amorphous InGaZnO4 of low density (5.24 g/cm³), O atom (bonded to 2 In and 1 Ga; 3.87 Å from the defect) at an O vacancy (charge +2; the missing O was bonded to 2 In and 2 Zn; nearest metals In at 2.4 Å, Zn at 2.4 Å, Zn at 2.5 Å, In at 2.7 Å and Ga at 3.4 Å)
functional: DFT (r2SCAN)
remark: not checked against measurements; a learned potential made the glass; without the cell's charged background, about 0.2 eV higher per unit of positive charge; with the core hole its sign may differ
O 1s binding energy shift in the initial-state approximation, relative to the O mean in the pristine film: 0.55 eV
initial-state O 1s core-level binding energy shift relative to the same atom in the defect-free structure: 0.09 eV